Simulation summary

With DFT (PBEsol), we obtain for Ca₄Cl₅F₃ (Pm) an electron effective mass m* of 0.98 mₑ.

With TASK, we obtain for Li2BaSiS4 (I-42m) an electron effective mass m* of 0.46 mₑ.

Calculations on LiNaO₂ (P6₃/mmc) with DFT (PBEsol) yield an electron effective mass m* of 0.55 mₑ.

Calculations on Ba3OS2 (P-3m1) with MS0 yield an electron effective mass m* of 0.48 mₑ.

With r2SCAN meta-GGA, we obtain for Al₄S₅Se (P1) an electron effective mass m* of 0.55 mₑ.

Calculations on AsLa₂O₈V (I4̄m2) with DFT (PBEsol) yield an electron effective mass m* of 2.37 mₑ.

Calculations on AlGa₄InP₆ (P3m1) with DFT-LDA (remark: doubtful) yield an electron effective mass m* of 0.36 mₑ.

With WC, we obtain for TiRhBi (F-43m) an electron effective mass m* of 0.68 mₑ.

Calculations on BaCF (C2/m) with DFT (PBEsol) yield an electron effective mass m* of 0.95 mₑ.

Calculations on BeZn2SeTe2 (P3m1) with DFT (PBEsol) yield an electron effective mass m* of 0.12 mₑ.

Calculations on Cd₂Hg₃S₃Se₂ (Imm2) with r2SCAN+D3(BJ) (remark: doubtful: the gap is so narrow that the bands may be inverted) yield an electron effective mass m* of 0.03 mₑ.

With HSE06 hybrid DFT, we obtain for KS₂Sc (P3̄m1) an electron effective mass m* of 0.76 mₑ.

With r2SCAN+D3(BJ), we obtain for GeO₈S₂ (C2/m) an electron effective mass m* of 0.85 mₑ.

With vdW-DF2, we obtain for Ag₃Na₃Sb₂ (R3̄m) an electron effective mass m* of 0.26 mₑ.

Calculations on GaNbO₄ (I4̄) with r2SCAN meta-GGA (remark: doubtful) yield an electron effective mass m* of 0.81 mₑ.

Calculations on AlGa₂N₄Sc (I4̄) with TASK yield an electron effective mass m* of 0.47 mₑ.

Calculations on InIrLiTa (F4̄3m) with HSE06 hybrid DFT yield an electron effective mass m* of 0.44 mₑ.

Calculations on At₂BaH₂MgO₂ (Cm) with DFT-LDA yield an electron effective mass m* of 0.23 mₑ.

Calculations on AlCaInTe₄ (P4/nbm) with DFT (PBEsol) yield an electron effective mass m* of 0.18 mₑ.

Calculations on Ba₄Ge₃O₁₂Si (P1) with r2SCAN meta-GGA yield an electron effective mass m* of 0.45 mₑ.

With DFT (PBEsol), we obtain for CaF₆Na₂Zn (Fm3̄m) an electron effective mass m* of 0.56 mₑ.

With DFT (PBEsol), we obtain for SnSi3O8 (Pmmm) an electron effective mass m* of 0.35 mₑ.

With WC, we obtain for Al₄SSb₄Zn (R3m) an electron effective mass m* of 0.14 mₑ.

With MS-PBEl, we obtain for AlGaSe₃ (R3c) an electron effective mass m* of 0.07 mₑ.